ScHf6N8 [Fm-3m, cubic]; WC (remark: doubtful); density of states within about 0.4 eV of the Fermi level: 0.172 states/eV per atom
P-Ti3AlC, As_Al, 25% As-doped; LDA; density of states within about 0.4 eV of the Fermi level: 0.711 states/eV per atom
LaAl3Si [I4mm, tetragonal]; HSE; density of states within about 0.4 eV of the Fermi level: 0.352 states/eV per atom
ZrPt5As [P4/mmm], Sn substituting for As, 1 in 4; GGA-PBEsol; density of states within about 0.4 eV of the Fermi level: 0.410 states/eV per atom
Mg3Pt2Au [P4/mmm], neutral Au vacancy, 54-atom cell; rev-vdW-DF2 (remark: doubtful); density of states within about 0.4 eV of the Fermi level: 0.258 states/eV per atom
Ta5Ru6Ni [Immm, orthorhombic]; r²SCAN; density of states within about 0.4 eV of the Fermi level: 0.620 states/eV per atom
FePt3 [P4/mmm, tetragonal], Ni_Pt (site 2 of 2), 1/24 substitution; vdW-DF2; density of states within about 0.4 eV of the Fermi level: 0.973 states/eV per atom; spin polarisation near the Fermi level: -0.05 %; largest spin moment on one atom: 3.203 μB
FeCu2Al4 [I4/mmm, tetragonal]; r2SCAN+rVV10; density of states within about 0.4 eV of the Fermi level: 0.468 states/eV per atom
BiSbTe3 [C2/m], P substituting for Te (next to 4 Te), 8.33% P; HSE; density of states within about 0.4 eV of the Fermi level: 0.256 states/eV per atom
Hf2NiAl3 [P63/mmc, hexagonal], Al_Ni^{×}, supercell size: 36 atoms; LDA; density of states within about 0.4 eV of the Fermi level: 0.773 states/eV per atom
Sc2PN [P4/mmm, tetragonal]; LDA; density of states within about 0.4 eV of the Fermi level: 0.097 states/eV per atom; energy of mixing from ScN and ScP in the Fm-3m structure: 410.4 meV/atom
Pd2NiAg3Sn2 [Pm, monoclinic], Li_Pd (site 2 of 2), 1/8 substitution; r2SCAN+SOC; density of states within about 0.4 eV of the Fermi level: 0.435 states/eV per atom